Calculated properties

SiBCP [P3m1, no. 156] / HSE06 / mean atomic volume: 10.9 A^3/atom
lead hafnium sulfide PbHfS3 [Cmcm, no. 63] / r2SCAN+rVV10 / shear modulus of elasticity: 34 GPa / Young's modulus E: 86 GPa